r2SCAN+rVV10 on r2SCAN geometries gives (111) cleavage through a layer of substitutional V on Al sites in cubic aluminium [Fm-3m] (vanadium sheet concentration 3.63/nm², equivalent to 1 in every 4 primitive planar cells, neutral supercell, split at an interlayer distance of 2.30 Å) (remark: not checked against measurements) a change in the work of rigid separation from the pure host value, per vanadium atom of 0.42 eV, an ideal cleavage strength (rigid separation, estimated at the opening where the r2SCAN stress peaks) of 15.7 GPa and a relative shift of the maximum traction from the pure-crystal value, estimated at the opening of maximum traction in r2SCAN of 12.3 %. rev-vdW-DF2 on r2SCAN+rVV10 geometries predicts that one N2 molecule in fluorosilicate glass (SiOF) with 7% F (modelled as Si36F8O68) (at one cell's bottleneck, in a ring of 7 Si and 7 O atoms, centred 2.2 Å from the nearest atom of the undisturbed glass, closest contact N to O 2.55 Å) (remark: not checked against measurements; the glass is a bond-switching model) has an Ea for permeation (highest transition state on the easiest route through the glass vs. the free gas) of 0.78 eV and an Ea for diffusion (highest transition state on the easiest route through the glass vs. the most stable site) of 1.05 eV.